Computed values

Compound & Space group & Case & Functional & Remark & Result & experiment \\
\hline
CsC2N5 & C2/c & (001) surface, 12.0 Å film & DFT (r2SCAN) & - & ionization potential 6.84 eV & - \\
SnGe$_6$Si & Cm & neutral missing germanium atom (V$_{\mathrm{Ge}}$) (site 1 of 12), 32 atoms per supercell, pure elements as reference & PET-OMat-S (machine-learned potential) & - & formation enthalpy 1.86 eV & - \\
Nb$_2$SSe$_3$ & P$\bar{6}$m2 & neutral missing niobium atom (V$_{\mathrm{Nb}}$) (site 3 of 3), cell size N$_{atoms}$ = 36 & MVS & doubtful: the cells may differ in a second way, such as a distortion that only some of them made, so their differences needn't come from the stated change & density of states within about 0.4 eV of the Fermi energy 0.703 states/eV per atom & - \\
MnFe$_2$Co & Pmm2 & (110) face, 7.9 Å thick layer & hybrid DFT (HSE06) & - & theoretical E$_{gap}$ 0.00 eV & - \\
TaAlSi & P3$_2$12 & - & MS-B86bl & - & mean atomic volume 15.5 Å³ per atom & - \\
Ca$_5$Pd$_2$ & C2/c & (001) face, 11.3 Å thick layer & hybrid DFT (HSE06) & - & density of states within about 0.2 eV of the Fermi energy 0.526 states/eV per atom & - \\
In$_2$GeSTe$_2$ & P3m1 & neutral missing tellurium atom (V$_{\mathrm{Te}}$) (next to 6 In), 24 atoms per supercell, pure elements as reference & hybrid DFT (HSE06) & doubtful: it includes the strain energy of another functional's geometry & formation enthalpy 1.01 eV & - \\
Mn6Co5Ni & Immm & (001) surface, 6.0 Å film & hybrid DFT (HSE06) & doubtful: it includes the strain energy of another functional's geometry & E$_{surf}$ 1.19 J/m2 & - \\
Ta3C2 & R-3c & (10-11) surface, 9.0 Å film & DFT (r2SCAN) & - & E$_{surf}$ 3.39 J/m2 & - \\
cotunnite HfO2 & Pnma & Ag substituting for Hf, 1 in 8 & hybrid DFT (HSE06) & - & theoretical largest gap near E$_F$ 3.481 eV; theoretical HOMO-LUMO energy gap ΔE$_{HL}$ 1.543 eV; total spin moment per cell 1 μ_B; largest local spin magnetic moment μ$_{spin}$ 0.289 μ_B & undoped HfO2 (monoclinic, P21/c): band gap = 6.0 eV (approximate) \\
In$_2$Ga$_3$As$_2$Sb$_3$ & Imm2 & (100) face, 6.5 Å thick layer & DFT (PBEsol) & - & E$_{surf}$ 0.56 J/m2 & - \\
Ti$_2$CrZn & P4/mmm & (110) face, 4.3 Å thick layer & DFT (PBEsol) & - & E$_{surf}$ 2.14 J/m2 & - \\